DFT results

[rev-vdW-DF2] the reaction IrF6* → IrF5* + F* on Al/Ir-terminated IrAl(110) precovered with 3.9 C2H5 per nm², 1.02 nm² cell: length of the breaking Ir-F bond in the transition state = 2.57 Å, transition-state imaginary-mode wavenumber with immobile slab atoms, sign dropped = 86 cm^-1, net adsorbate charge at the transition state from Bader analysis = -2.33 e, change in forward activation energy on including zero-point energy = -0.01 eV